Computed values

## ordered ZrSe$_{1.5}$Te$_{0.5}$, neutral antisite Se on the Te sublattice (SeTe) in a sheet, supercell of 36 atoms
HISS results
calculated largest spacing between adjacent energy levels near the Fermi level: 1.030 eV
calculated energy separation between the highest filled and lowest empty states: 1.030 eV

## Ba2Ca4Bi3F2 (I4/mmm), neutral Bi vacancy (9-fold site), 33-atom cell, from the pure elements
r²SCAN+SOC results
remark: doubtful: it includes the strain energy of another functional's geometry
defect formation enthalpy ΔH$_{f}$: 4.11 eV

## Al$_{3}$GaIn$_{2}$Sb$_{6}$ (Pm), neutral antisite Ga on the In sublattice (GaIn) (site 1 of 2), 24-atom cell, μ$_{i}$ = μ$_{i}$(pure element)
AM05 results
remark: doubtful: it includes the strain energy of another functional's geometry
defect formation enthalpy ΔH$_{f}$: -0.05 eV

## VTi$_{2}$Hf$_{2}$N$_{5}$ (R$\bar{3}$m), neutral antisite Hf on the vanadium sublattice (Hf$_{V}$), 40-atom cell, μ$_{i}$ = μ$_{i}$(pure element)
r2SCAN results
remark: doubtful
defect formation enthalpy ΔH$_{f}$: -1.65 eV

## PoBiBr (P3m1)
MS2 results
calculated smallest valence-to-conduction band gap at the same k-point: 0.747 eV

## Ru$_{2}$Ba$_{6}$N$_{6}$O (R$\bar{3}$)
r2SCAN results
formation energy from the elements: -0.94 eV atom⁻¹

## SnAg$_{6}$Mg$_{8}$, (10$\bar{1}$1) surface slab, ≈13-Å-thick layer with the outermost Ag substituted by Li, indices in the ordered crystal's lattice basis
HSE12s results
average DOS within approximately ±0.2 eV of the Fermi level: 0.354 states/eV per atom

## L21 AlRu$_{2}$Nb, Pb atom occupying a Nb lattice site (PbNb), substituted fraction x = 1/8
r²SCAN+SOC results
average DOS within approximately ±0.4 eV of the Fermi level: 0.259 states/eV per atom